## bare NiSi(010), in the setting Pnma, whose b is the shortest axis versus amorphous SiO2 with 4.1 OH per nm², initial uptake of HfCl4 after the inhibitor aniline (100 Pa; a layer with a one-molecule gap in each cell wherever it stays), at 10 Pa precursor
transition-state theory on rev-vdW-DF2//r2SCAN+rVV10 (no better than guessing on published processes) results
remark: this method missed its lab check on sticking probabilities; first steps on ideal surfaces, not a film's selectivity; one patch of a glass that a learned potential made; the limits are for a further step that takes 1 s or no time; the slab has a lower form; this approach missed its lab check on selectivity; uptake on NiSi(010) may be too low
lower limit of log10(uptake rate on NiSi(010) / uptake rate on SiO2) at 150 °C: -7.6
lower limit of log10(uptake rate on NiSi(010) / uptake rate on SiO2) at 250 °C: -9.0
lower limit of log10(uptake rate on NiSi(010) / uptake rate on SiO2) at 350 °C: -9.6
upper limit of lg(R_NiSi(010)/R_SiO2) at T = 150 °C: 0.1
upper limit of lg(R_NiSi(010)/R_SiO2) at T = 250 °C: 0.4
upper limit of lg(R_NiSi(010)/R_SiO2) at T = 350 °C: 1.0